Simulation summary

revPBE gives Sn substituting for Ta in HfTaSi in Fmmm (1 in 12) a density of states within about 0.4 eV of the Fermi level of 0.520 states/eV per atom.
DFT-PBEsol predicts that a barium-for-potassium substitution in elpasolite-type Cs2KAgF6 (site fraction 1/4) (remark: doubtful: the average over energy may be far from the value at the Fermi level itself, and can even change the other way) has a density of states within about 0.4 eV of the Fermi level of 0.518 states/eV per atom.
PBE+D3(BJ)+SOC predicts that Ag has a density of states within about 0.4 eV of the Fermi level of 0.311 states/eV per atom.
DFT-PBE predicts that a chlorine-for-sulfur substitution (3-fold site) in Mo6SnS8 Chevrel phase (site fraction 1/16) has a lattice constant a of 9.277 Å, a lattice constant c of 11.50 Å, a mean distance from the doped site to its 3 nearest neighbours of 2.464 Å and a change in volume per atom of 0.721 %.
rev-vdW-DF2 gives a two-dimensional structure of Ge2SbAlSe5 in P3m1, #156 (2-layer slab) (remark: doubtful) a work function of 4.27 eV.
DFT-PBEsol gives the (010) surface of TiPdSi2 in Pmc2_1, #26 (14.3 Å thick layer) a surface energy of 1.57 J/m2.
DFT-PBEsol gives the (001) surface of ZrTi2N3 in Immm, #71 (9.3 Å thick layer) a density of states within about 0.2 eV of the Fermi level of 0.366 states/eV per atom.
PET-OMAD-S (machine-learned potential) gives Al5P2As3 in Cm, #8 an energy of formation of -0.48 eV/atom.
BLYP predicts that B substituting for C (site 2 of 3) in Hf4Zr2C3N3 in Cm (8.33% B) has a density of states within about 0.4 eV of the Fermi level of 0.217 states/eV per atom.
r²SCAN+D4 gives the (11-20) surface of CuPt-type InGaAs2 (6.2 Å thick layer) (remark: doubtful: it includes the strain energy of another functional's geometry) a surface energy of 0.74 J/m2.
DFT (LDA) predicts that an arsenic-for-germanium substitution in TaGe2 in P3_212, #153 (site fraction 1/18) has a density of states within about 0.4 eV of the Fermi level of 0.329 states/eV per atom.
DFT-PBE predicts that the (110) surface of L10 MnGa in P4/mmm (3.8 Å film) has a net moment of 1.71 μB/atom.
DFT-PBE gives a germanium-for-silicon substitution (site 1 of 2) in TiPtSi2 in Pmn2_1, #31 (doped with 6.25% germanium) a lattice constant a of 3.574 Å, a lattice constant b of 5.529 Å, a lattice constant c of 6.318 Å, a mean distance from the doped site to its 8 nearest neighbours of 2.629 Å and a change in volume per atom of 0.505 %.
DFT-PBEsol predicts that face-centered cubic Mg has a density of states within about 0.4 eV of the Fermi level of 0.460 states/eV per atom.
DFT-PBE predicts that the (11-20) surface of ZnGeN2 in R3m, #160 (9.7 Å thick layer) has a surface energy of 1.09 J/m2.
hybrid DFT (HSE06) predicts that the (11-20) surface of InAlPAs in R3m, #160 (10.1 Å thick layer) has an ionization energy of 5.57 eV.